DFT results

Formula, Space group, System, Theory, Calculated largest energy gap near the Fermi level [eV], Calculated occupied-unoccupied gap [eV], Total magnetization of the cell [μB], Largest local spin magnetic moment μ_spin [μB]
Ga3B2As5, #44, "neutral arsenic vacancy (next to 2 B and 2 Ga), 50 atoms/cell", HSE06 hybrid DFT, 0.282, 0.000, 1, 0.216